DFT results

When P on Si's site with added H near the interface of nitrided SiO2 on 4H-SiC(11-20) (d = 2.2 Å into 4H-SiC from interface 1) is calculated with r2SCAN (remark: one site in one model; its depth differs with its charge; not checked against measurements), the passivation energy (negative if exothermic) relative to molecular H2, for EF at the 4H-SiC mid-gap is 0.70 eV. We ran HISS on an O dangling bond (backed by one Ge) with added H near the interface of GeO2 on Ge(111) (in the amorphous GeO2, 5.3 Å away from interface 2) (remark: one site in one model; a lower structure may be missing; not checked against measurements) and found that its ΔE_rxn for passivation (ref. molecular H2, EF at Ge midgap, neg. = exothermic) is -2.47 eV. We ran HSE06 on V_O+2H near the interface of a-SiO2 on a-InGaZnO4 (model 2) (in the amorphous SiO2, 5.7 Å away from interface 2) (remark: one site in one model; includes a wider rearrangement of the stack; the passivant doesn't stay bonded at the defect; an unsure charge correction; its depth differs with its charge; not checked against measurements) and found that its energy of reaction for passivation, atoms referenced to H2 molecules, Fermi energy at midgap of a-InGaZnO4 (negative = exothermic) is -1.48 eV.